{"compound": "ordered PtSi0.75Ge0.25", "space_group": "Pm", "system": "ε = -3% along [001], all other strain components zero", "method": "HISS+SOC", "computed energy gap [eV]": 0.00}
{"compound": "La2PdIrMg4", "space_group": "Amm2", "system": "on the lattice of La2PdIrIn4", "method": "r2SCAN+SOC", "computed energy gap [eV]": 0.00}